First-principles data

* amorphous In-Ga-Zn oxide (In:Ga:Zn = 1:3:2), In atom (neighbours O at 2.09, 2.11, 2.16, 2.16, 2.24 and 2.32 Å; nearest metal Ga at 2.91 Å), defect-free, quenched sample 3: HSE06 ΔSCF on r²SCAN geometries (remark: not checked against measurements; a learned potential made the glass) core-electron binding energy shift ΔCEBE of In 3d from the In mean in the defect-free film -0.23 eV
* melt-quenched amorphous InGaZnO4 (quench rate 3 K/ps), In atom (with a share of the trapped electrons; neighbours O at 2.10, 2.21, 2.22 and 2.24 Å; nearest metal In at 2.80 Å; 4.08 Å from the defect) at interstitial H (charge -1; as a hydroxyl; nearest metals Ga at 2.4 Å, Ga at 2.5 Å, Zn at 2.5 Å, Ga at 2.6 Å and In at 2.7 Å): HSE06 ΔSCF on r²SCAN geometries (remark: not checked against measurements; a learned potential made the glass; metals trap two of the electrons, and in HSE06 such forms are almost never as stable as charge +1; includes a lasting rearrangement of the glass; without the cell's charged background, about 0.2 eV higher per unit of positive charge) core-electron binding energy shift ΔCEBE of In 3d from the In mean in the defect-free film -0.15 eV
* non-crystalline In–Ga–Zn oxide with [In]:[Ga]:[Zn] = 10:1:1, In atom (neighbours O at 2.06, 2.12, 2.13, 2.19 and 2.24 Å; nearest metal In at 3.23 Å; 2.27 Å from the defect) at an O vacancy (charge +2; the missing O was bonded to 3 In and 1 Zn; nearest metals Zn at 2.3 Å, In at 2.3 Å, In at 2.4 Å, In at 2.7 Å and Zn at 3.1 Å): HSE06 ΔSCF on r²SCAN geometries (remark: not checked against measurements; a learned potential made the glass; without the cell's charged background, about 0.2 eV higher per unit of positive charge) core-electron binding energy shift ΔCEBE of In 3d from the In mean in the defect-free film 0.54 eV
* amorphous In-Zn-O with In:Zn = 1:1, metal with a share of the trapped electrons at an O vacancy (charge 0): r²SCAN ΔSCF (remark: not checked against measurements; a learned potential made the glass; some sites may ionize in a larger cell; some sites aren't minima in HSE06; some sites include a lasting rearrangement of the glass) avg. ΔBE(In 3d) (4 sites bonded to 5 O, vs. mean In BE of the defect-free film) -0.16 eV, average Zn 2p chemical shift at 8 zinc sites from the mean zinc binding energy in the defect-free film 0.16 eV, Zn 2p BE shift vs. the defect-free film's Zn mean (lowest of 8 Zn sites) -0.12 eV, Eb(Zn 2p, highest of 8 Zn sites) − Eb(Zn 2p, defect-free film mean) 0.46 eV, 1σ spread of the Zn 2p core-level binding-energy shift over 8 sites where that atom is Zn 0.22 eV